Pd5AuCd2 [I4/mmm] | r2SCAN | calculated band gap 0.0 eV
VBaNaF$_{6}$ [P312, trigonal], (0001)-plane biaxial strain: +0.5% | rSCAN | calculated band gap 1.1 eV
PtZrGe [Pnma, orthorhombic], (001) plane strained biaxially by +1%, remaining dimensions unchanged | TASK | calculated band gap 0.0 eV
Pb5STe4 [Imm2] | B3LYP | calculated band gap 1.6 eV
Kr [P6$_{3}$/mmc, hexagonal], -1% axial strain in the [1$\bar{1}$00] direction | r2SCAN+D3(BJ) | calculated band gap 8.0 eV [experiment: unstrained Kr (solid, Fm-3m): band gap 11.62 eV (4.2 K, exciton absorption series limit)]
Pt$_{2}$Mg$_{4}$YSr [Amm2, orthorhombic], -2% axial strain in the [100] direction | HSE03 | calculated band gap 0.0 eV
C$_{3}$H$_{6}$N$_{8}$ [P$\bar{1}$, triclinic], (001)-plane biaxial strain: +1% | HISS | calculated band gap 5.9 eV
C2H7N3O2 [P-1], at 2 GPa | MS1 | calculated band gap 4.0 eV
SnCuLa$_{3}$S$_{7}$ [P6$_{3}$, hexagonal] | HSE06 | calculated band gap 3.0 eV
Sc$_{2}$Bi$_{2}$O [P4/mmm, tetragonal], 8 GPa | WC | calculated band gap 0.0 eV
C$_{20}$H$_{17}$ClN$_{2}$O$_{4}$ [P1, triclinic], 3 GPa | r2SCAN+D3(BJ) | calculated band gap 3.2 eV
Al$_{2}$PtNi$_{5}$ [I4/mmm, tetragonal] | SCAN+rVV10 | calculated band gap 0.0 eV
SnZnN$_{2}$ [R3m, rhombohedral], initial structure: R3m | r2SCAN+D3(BJ) | calculated band gap 0.0 eV
Hg$_{2}$Cd$_{4}$S$_{5}$Se [P3m1, trigonal] | HSEsol | calculated band gap 0.7 eV
Sr3Pd3Ga2Sn [Imm2] | r2SCAN+SOC | calculated band gap 0.0 eV
CsAuHgO2 [Cmme] | r2SCAN | calculated band gap 1.3 eV
BaRhPO6 [P-31c] | HSE06 | calculated band gap 0.0 eV
cubic ZrCuF$_{6}$ | PBEsol+DMFT | calculated band gap 6.3 eV
C4H8N10O8 [P-1], at 1.5 GPa | HSE06+D3(BJ) | calculated band gap 3.7 eV
CrCu$_{2}$Se$_{4}$ [Ama2, orthorhombic] | HSE12 | calculated band gap 0.0 eV
BP [P4$_{2}$/mnm, tetragonal] | PBEsol | calculated band gap 0.3 eV [experiment: BP (F-43m): band gap 2.0 eV (298 K)]
zincite (ZnO), [11$\bar{2}$0]–[1$\bar{1}$00] shear strain: +0.75% | TPSSh | calculated band gap 1.7 eV [experiment: unstrained ZnO (P63mc): band gap 3.2 eV (bulk)]
WS$_{3}$ [Pbcn, orthorhombic], 0.5 GPa | r2SCAN+D3(BJ) | calculated band gap 1.0 eV
Hf3ZnO [Cmcm] | HISS | calculated band gap 0.0 eV